Computed values

| crystal | space group | functional | mean atomic volume [Å3/atom] |
|---|---|---|---|
| monoclinic KPb2Rb3Zn2 | Pm | r2SCAN | 39.5 |
| tetragonal PbZr | I4_1/amd | r2SCAN | 23.8 |
| orthorhombic Al7InN2P6 | Pmm2 | PET-OMAD-S (machine-learned potential) | 18.0 |
| tetragonal GeSeTi | P4/nmm | CHGNet 0.3.0 (machine-learned potential) | 17.2 |